DFT results

[HSE12] Ba3O4Pt (space group No. 139), Fe atom occupying a Pt lattice site, 1 in every 4 substituted: calculated HOMO-LUMO energy gap ΔEHL = 2.437 eV, total spin magnetic moment of the cell = 2 μB, largest single-site spin moment (m_max) = 2.141 μB
[HISS] ordered Cs0.5K0.5CdSb (11-20) surface (space group No. 164), 9.6-Å-thick slab: EA = 2.59 eV
[HSE06+D3(BJ)] ordered NbWS3.5Se0.5 (space group No. 1), neutral Se on the S site (site 5 of 7), 24-atom supercell: DOS within ~0.4 eV of EF = 0.333 states/eV per atom
[HSE06] In2SnGeTe4 (space group P2/m), Si substituting for Ge, 1 in 4: DOS within ~0.4 eV of EF = 0.347 states/eV per atom
[HSE06] c-Zr3N4 (space group I-43d), Br substituting for N, 1 in 16: ΔE_sub = 5.85 eV
[r2SCAN+rVV10] Ag2BGaO4 (1 0 0) surface (space group No. 82), 4.8-Å-thick slab: E_vac − E_VBM = 4.91 eV
[HSE06] AlAuS2 (0 1 0) surface (space group No. 13), 3.5-Å-thick slab: EA = 3.11 eV
[PBEsol+DMFT] Ge2LaMgPd2 (space group No. 164): calculated band-gap energy = 0.00 eV
[LDA] AlIn2Zr3 (space group No. 123), Sn atom occupying an Al lattice site, 1 in every 4 substituted (remark: doubtful: it includes the strain energy of another functional's geometry): ΔE_sub = -0.03 eV
[r2SCAN] AgAl3Ti2 (space group No. 156): DOS within ~0.2 eV of EF = 0.637 states/eV per atom
[r2SCAN] La3PSe2 (space group No. 71), neutral La vacancy defect (site 1 of 2), 30 atoms per supercell, pure elements as reference: formation enthalpy = 2.97 eV
[HSE06] Hf4N4Ta (space group No. 87) (remark: doubtful: it includes the strain energy of another functional's geometry): formation energy per atom = -1.54 eV atom⁻¹
[HSE06] C2NiSc, (100) thin film, thickness of about 8 Å, with substitution of the outermost Ni by Cu: workfunction = 4.03 eV
[r2SCAN] In5NiPd4 (space group No. 123): cell length a = 3.215 Å, lattice constant c = 16.44 Å, ρ = 10.35 g/cm^3, average nearest-neighbor distance = 2.795 Å, shortest interatomic distance d_min = 2.724 Å
[r2SCAN] Bi3CuHf2 (space group No. 115), neutral Bi interstitial, 24 atoms per supercell, pure elements as reference: formation enthalpy = 0.76 eV
[HSE12s] Al3Au2NiSc2Zr, (010) thin film, t_film ≈ 12 Å, surface ∥ parent {10-10}_hex, Hg replacing the outermost Au: calculated band-gap energy = 0.00 eV
[N12] WMoS2Se2, Cl substituting for S (next to 2 Mo and 1 W) in a sheet, 1 in 12 (remark: doubtful: it includes the strain energy of another functional's geometry): ΔE_sub = 1.40 eV
[r2SCAN+D3(BJ)-ATM] ordered K0.5Na0.5C (0 1 0) surface (space group No. 62), 10.9-Å-thick slab: E_vac − E_VBM = 4.88 eV
[HSE06] NbTa10 (0 0 1) surface (space group No. 12), 21.3-Å-thick slab (remark: doubtful: it includes the strain energy of another functional's geometry): surface energy γ = 2.80 J m⁻²
[HSE06] Ga3Al5P5As3 (space group Cm), neutral P vacancy (site 4 of 5), 32-atom cell (remark: doubtful): calculated largest Eg near the Fermi energy = 0.636 eV, total spin magnetic moment of the cell = 0.500 μB, largest single-site spin moment (m_max) = 0.051 μB
[HSE06] Sn6GeSi5 (space group P3m1), neutral Sn vacancy (site 3 of 6), 36-atom cell (remark: doubtful: the moment doesn't fit the electron count, so bands are partly filled on this k-mesh): calculated HOMO-LUMO energy gap ΔEHL = 0.000 eV, total spin magnetic moment of the cell = 1.486 μB, largest single-site spin moment (m_max) = 0.108 μB
[HSE06] ordered CaRh2In0.5Ga1.5 (space group No. 21), Ba atom occupying a Ca lattice site, 1 in every 6 substituted: ΔE_sub = 0.65 eV
[r2SCAN+rVV10] A15 AlNb3 (space group No. 223), Pd atom occupying an Al lattice site, 1 in every 16 substituted: DOS within ~0.4 eV of EF = 1.136 states/eV per atom
[HSE06] Al3As7Ga4 (space group No. 5), neutral Ga vacancy defect (site 1 of 2), 56 atoms per supercell, pure elements as reference (remark: doubtful: it includes the strain energy of another functional's geometry): formation enthalpy = 4.76 eV